{"formula": "Na5WSbSe8", "sg": "P-4, tetragonal", "xc": "r2SCAN+rVV10", "shear modulus [GPa]": 8, "Young's modulus [GPa]": 21}
{"formula": "Cs2Tl2Pb", "sg": "C2/c, monoclinic", "xc": "r2SCAN", "shear modulus [GPa]": 6, "Young's modulus [GPa]": 16}
{"formula": "trirutile Ta2VO6", "xc": "r2SCAN+rVV10", "shear modulus [GPa]": 93, "Young's modulus [GPa]": 244}
{"formula": "HfZr7AgAl2Pb4N4", "sg": "Pm, monoclinic", "xc": "r2SCAN", "shear modulus [GPa]": 38, "Young's modulus [GPa]": 102}
{"formula": "K2Ba10Sb(BO3)6I", "sg": "I4/mcm, tetragonal", "xc": "r2SCAN", "shear modulus [GPa]": 22, "Young's modulus [GPa]": 59}
{"formula": "ordered Sc0.5Al0.5N", "sg": "P6_3mc, hexagonal", "xc": "r2SCAN", "shear modulus [GPa]": 100, "Young's modulus [GPa]": 255}
{"formula": "LaAlF6", "sg": "R-3, rhombohedral", "xc": "r2SCAN", "shear modulus [GPa]": 50, "Young's modulus [GPa]": 125}
{"formula": "Bi8As8O23", "sg": "P1, triclinic", "xc": "r2SCAN+rVV10", "shear modulus [GPa]": 28, "Young's modulus [GPa]": 67}
{"formula": "Mg3HgB6O13", "sg": "R3m, rhombohedral", "xc": "r2SCAN", "shear modulus [GPa]": 81, "Young's modulus [GPa]": 211}
{"formula": "Li2CdGeSe4", "sg": "I-42m", "xc": "r2SCAN+rVV10", "shear modulus [GPa]": 16, "Young's modulus [GPa]": 41}
{"formula": "Zr7TiNi8BAs7", "sg": "Pm, monoclinic", "xc": "PBEsol", "shear modulus [GPa]": 83, "Young's modulus [GPa]": 216}
{"formula": "monoclinic Nb6C5", "xc": "r2SCAN", "shear modulus [GPa]": 169, "Young's modulus [GPa]": 412}
{"formula": "BiSbO4(OH)2", "sg": "P1, triclinic", "xc": "r2SCAN+D4", "shear modulus [GPa]": 24, "Young's modulus [GPa]": 62}
{"formula": "Hf2Ni2AlSb", "sg": "I-42d", "xc": "r2SCAN", "shear modulus [GPa]": 88, "Young's modulus [GPa]": 217}
{"formula": "TaPd4PtAu4", "sg": "Cmmm, orthorhombic", "xc": "r2SCAN", "shear modulus [GPa]": 48, "Young's modulus [GPa]": 133}
{"formula": "MnPt4", "sg": "I4/m, tetragonal", "xc": "r2SCAN", "shear modulus [GPa]": 74, "Young's modulus [GPa]": 199}